DFT results

PBEsol gives the (11$\bar{2}$4) surface plane of magnesium vanadium molybdenum nitride (MgVMo$_{3}$N$_{6}$) [P$\bar{6}$c2, no. 188] a vacuum work function of 3.98 eV.

r2SCAN predicts that the (110) surface plane of Nb-Mn compound Nb$_{2}$Mn [I4/mmm, no. 139] (without spin polarization) has a vacuum work function of 4.30 eV.

r2SCAN gives the (31$\bar{1}$) surface plane of lanthanum rhodium germanide (La$_{3}$Rh$_{2}$Ge$_{4}$) [C2/m, no. 12] a vacuum work function of 3.40 eV.

PBEsol predicts that the (001) surface of Sc2V5Fe4Ni2Sb7 [I-4m2] has a vacuum work function of 3.00 eV.

r2SCAN predicts that the (111) surface plane of scandium nickel silicide (ScNiSi$_{2}$) [Cmcm, no. 63] (without spin polarization) has a vacuum work function of 4.23 eV.

r2SCAN gives the (130) surface plane of titanium vanadium nitride (TiV$_{2}$N$_{3}$) [Immm, no. 71] a vacuum work function of 3.20 eV.

r2SCAN predicts that the (121) surface plane of Cr-Pd-Ga compound Cr$_{5}$PdGa$_{6}$ [Immm, no. 71] has a vacuum work function of 4.37 eV.

r2SCAN gives the (001) surface plane of radium titanium antimonide (RaTi$_{2}$Sb$_{2}$) [I4/mmm, no. 139] a vacuum work function of 1.26 eV.

r2SCAN gives the (104) surface of Fe2CoPt [P4/mmm] a vacuum work function of 4.81 eV.

r2SCAN gives the (131) surface plane of molybdenum nickel silicide (Mo$_{3}$Ni$_{2}$Si$_{3}$) [Cmcm, no. 63] (without spin polarization) a vacuum work function of 4.85 eV.

r2SCAN predicts that the (021) surface plane of iron nickel germanide (FeNi$_{2}$Ge$_{3}$) [Pnma, no. 62] has a vacuum work function of 4.69 eV.

r2SCAN predicts that the (10$\bar{1}$3) surface plane of MAX-phase Ti$_{2}$AlN has a vacuum work function of 4.12 eV.

r2SCAN gives the (11$\bar{2}$2) surface plane of manganese cobalt nickel silicide (Mn$_{2}$Co$_{3}$NiSi$_{3}$) [P6$_{3}$/mcm, no. 193] a vacuum work function of 4.54 eV.

r2SCAN gives the (01-11) surface of NaFe4N4 [P-3m1] a vacuum work function of 4.20 eV.

r2SCAN predicts that the (023) surface of Ti4CoC2 [Cmcm] has a vacuum work function of 3.92 eV.

PBEsol gives the (10$\bar{1}$0) surface plane of iron nickel boride (FeNi$_{6}$B$_{3}$) [P6$_{3}$mc, no. 186] a vacuum work function of 5.03 eV.

r2SCAN gives the (001) surface of YbSc2S4 [Pnma] a vacuum work function of 4.33 eV.

r2SCAN predicts that the (10$\bar{1}$4) surface plane of tantalum boride (Ta$_{3}$B) [R$\bar{3}$c, no. 167] has a vacuum work function of 3.75 eV.

r2SCAN gives the (11-20) surface of WReC2 [P63/mmc] a vacuum work function of 4.47 eV.

r2SCAN gives the (210) surface plane of Mn-Fe-Co compound MnFeCo$_{2}$ [Fm$\bar{3}$m, no. 225] a vacuum work function of 4.13 eV.

r2SCAN predicts that the (011) surface plane of hafnium tantalum aluminum silicide (Hf$_{3}$Ta$_{2}$Al$_{2}$Si) [Cmcm, no. 63] has a vacuum work function of 4.12 eV.

r2SCAN+rVV10 gives the (105) surface plane of Cr-Mn compound Cr$_{3}$Mn$_{2}$ [I4/mmm, no. 139] a vacuum work function of 4.72 eV.

PBEsol gives the (210) surface of NbVMn4 [F-43m] (no spin) a vacuum work function of 4.35 eV.

r2SCAN gives the (101) surface of Hf2V2C3 [C2/m] a vacuum work function of 3.76 eV.